surface reaction HCHO* → HCO* + H* over Ru(0001) at a chd coverage of 1.9 per nm², 1.59 nm² cell, chd: 1,3-cyclohexadiene
functional: r²SCAN+rVV10//rev-vdW-DF2
remark: the same calculation in rev-vdW-DF2 missed its lab check on clean surfaces' barriers
activation barrier relative to the adsorbed reactant: 0.02 eV

reaction Rh(acac)(cod)* → Rh(CH3C(O)CHC(CH2)O)(cod)* + H* on Rh(111) precovered with 4.5 C2H5 per nm², 1.57 nm² cell, acac: acetylacetonate, cod: 1,5-cyclooctadiene
functional: r²SCAN+rVV10//rev-vdW-DF2
remark: the same calculation in rev-vdW-DF2 missed its lab check on clean surfaces' barriers; the slab's lower magnetic state isn't used
activation barrier relative to the adsorbed reactant: 0.81 eV
transition-state energy referenced to the vapor-phase reactant: -0.21 eV

reaction MoCp(CO)2(NO)* → MoCp(CO)2* + NO* on Mo(321) precovered with 6.6 CO per nm², slab area 1.67 × 10⁻¹⁴ cm² per cell
functional: optB88-vdW//rev-vdW-DF2
remark: the same calculation in rev-vdW-DF2 missed its lab check on clean surfaces' barriers; the saddle has no imaginary mode on a rigid slab; the layer rearranges into a higher form than its reference, and a lower one may exist
activation barrier relative to the adsorbed reactant: 0.71 eV
transition-state energy referenced to the vapor-phase reactant: -4.03 eV